DFT results

With r²SCAN, we obtain for the (10-11) surface of hexagonal SrPt in No. 194 a surface energy σ of 0.91 J/m².
With r²SCAN, we obtain for the (110) surface of CsCl-type LaIn in Pm-3m a surface energy σ of 0.83 J/m².
With PBE, we obtain for the (101) surface of BaSi in Pnma a surface energy σ of 0.55 J/m².
Calculations on the (010) surface of orthorhombic KAc2Pd2Pt in No. 63 with r2SCAN+rVV10 yield a surface energy σ of 0.20 J/m².
With r2SCAN+rVV10, we obtain for the (0001) surface of Ba3NiRh in R3m a surface energy σ of 0.35 J/m².
Calculations on the (110) surface of AuBe in Pm-3m with r²SCAN yield a surface energy σ of 1.09 J/m².
Calculations on the (110) surface of cubic CaLuPt2 in No. 225 with r²SCAN yield a surface energy σ of 1.00 J/m².
With r²SCAN, we obtain for the (21-31) surface of Ra2Ba6Pt3P3 in R3 a surface energy σ of 0.49 J/m².
With PBE, we obtain for the (111) surface of B2 SmRh a surface energy σ of 1.18 J/m².
With PBE, we obtain for the (10-10) surface of hexagonal LiB (lithium monoboride) in No. 194 a surface energy σ of 0.62 J/m².
With r2SCAN+rVV10, we obtain for the (10-11) surface of Zr2InN MAX phase a surface energy σ of 1.83 J/m².
Calculations on the (001) surface of tetragonal NdCuOSe in No. 129 with r²SCAN yield a surface energy σ of 0.71 J/m².
Calculations on the (111) surface of cubic Y2NiPt in No. 225 (non-spin-polarized) with r²SCAN yield a surface energy σ of 1.23 J/m².
Calculations on the (001) surface of CrIr in Pmma (no spin) with PBE yield a surface energy σ of 2.46 J/m².
Calculations on the (0001) surface of Ta5Ga3 in P63/mcm with r²SCAN yield a surface energy σ of 2.21 J/m².
Calculations on the (0001) surface of hexagonal Hf4NS in No. 187 with r²SCAN yield a surface energy σ of 1.00 J/m².
With r2SCAN+rVV10, we obtain for the (0001) surface of trigonal CdBr in No. 164 a surface energy σ of 0.10 J/m².
With r²SCAN, we obtain for the (010) surface of PtAl12 in Cmmm a surface energy σ of 1.10 J/m².
Calculations on the (010) surface of LaHfIr2 in Cmcm with r2SCAN+rVV10 yield a surface energy σ of 0.90 J/m².
With r2SCAN+rVV10, we obtain for the (10-1) surface of monoclinic La3C2N2 in No. 12 a surface energy σ of 0.87 J/m².
Calculations on the (111) surface of Au in Fm-3m with PBE yield a surface energy σ of 0.74 J/m². In experiments on Au (Fm-3m), the mean surface energy is 1.4 J/m² (solid-vapor).
Calculations on the (101) surface of monoclinic K4Zr6SbTe11 in No. 6 with r²SCAN yield a surface energy σ of 0.30 J/m².
Calculations on the (10-11) surface of hexagonal BaCuGe in No. 194 with r2SCAN+rVV10 yield a surface energy σ of 0.92 J/m².
Calculations on the (103) surface of CsNiAs in Pnma with r²SCAN (remark: perhaps lowered by a distortion) yield a surface energy σ of 0.33 J/m².